Simulation summary

Cd4 In1 Li8 Sb1 Sn2 Te16 [#6], interstitial silver (Ag_{i}) by r2SCAN+rVV10 -> change in total magnetization of the cell upon insertion of one Ag atom 0.00 μ_B
PbHg6Al8Te20 [I-4], interstitial Ag by r2SCAN+rVV10 -> change in total magnetization of the cell upon insertion of one Ag atom 0.00 μ_B